First-principles data

crystal  symmetry  system  method  V/N [Å^3/atom]
MgCuSTe  No. 123  at 4.5 GPa  PBEsol+D3(BJ)  17.7
ordered SnS₀.₇₅Te₀.₂₅  No. 38  -0.8% biaxial strain in the (100) plane  r²SCAN  26.9
Ti4CrS4  I4/m  -  MACE-MPA-0 (machine-learned potential)  16.0
BiTlF₆  No. 225  -1.2% uniaxial strain along [001]  PET-OMat-S (machine-learned potential)  22.0
Fe₄Co₆MnPd₅  No. 2  -  GGA-PBEsol  12.3
BaYSe₂Cl  No. 123  -  r²SCAN  31.5
TaCr₂AlC₂  No. 194  -  PET-OMat-S (machine-learned potential)  11.6
NbCo₂Pt  No. 225  -  r²SCAN  13.9
Sr2CaTi3O9  Pm  -  GGA-PBEsol  11.6
La₂P  No. 139  -2.25% biaxial strain in the (001) plane  GGA-PBEsol  25.2
CuNb₂Sb₃  No. 115  -  SOGGA  19.1
CuSnO₂  No. 12  -4.5% biaxial strain in the (010) plane  MACE-MPA-0+D3(BJ) (machine-learned potential)  16.2